Simulation summary

1. baddeleyite-type HfO2, hydrogen–hydrogen defect pair (H_i–H_i), μ_tot(q = +2) = 0 μB, μ_tot(q = +1) = 1 μB: DD-r2SCAN (remark: one charge is never the lowest (negative U); the pair isn't bound at some charges) mass-weighted structural difference ΔQ = (Σ mi ΔR_i²)^½ between charge states +2 and +1 2.41 amu^½ Å, maximum atomic displacement between charge states +2 and +1 0.20 angstrom